DFT results

With r2SCAN+rVV10, we obtain for LiAgGa2Te4 (lithium silver gallium telluride) [I-4] a theoretical minimum direct band gap of 1.54 eV.
Calculations on Cs2TeSe4 [C2/m] with HSE06 hybrid DFT yield a theoretical minimum direct band gap of 1.88 eV.
Calculations on BaGeO3 [P21/c] with HSE06 hybrid DFT yield a theoretical minimum direct band gap of 5.26 eV.
Calculations on SrCu2GeS4 [P3221] with HSE06 hybrid DFT yield a theoretical minimum direct band gap of 2.45 eV and a theoretical energy gap including spin-orbit interaction of 2.38 eV. In experiments on SrCu2GeS4 (trigonal), the band gap is 2.8 eV.
Calculations on NTP [R-3c] (spin-paired calculation) with HSE06 hybrid DFT yield a theoretical minimum direct band gap of 4.38 eV and a D_calc of 2.94 g/cm³.
Calculations on TaV2O6 (tantalum vanadium oxide) [P1] with HSE06 hybrid DFT yield a theoretical minimum direct band gap of 2.60 eV, a D_calc of 6.13 g/cm³ and a ΔE vs. competing phases of 79 meV per atom.
With HSE06 hybrid DFT, we obtain for InSb2Se3 [P-3m1] a theoretical minimum direct band gap of 0.25 eV and a theoretical energy gap including spin-orbit interaction of 0.09 eV.
With HSE06 hybrid DFT, we obtain for SrMgAs2O7 [P21/c] a theoretical minimum direct band gap of 5.78 eV, a D_calc of 4.01 g/cm³ and a ΔE vs. competing phases of -8 meV per atom.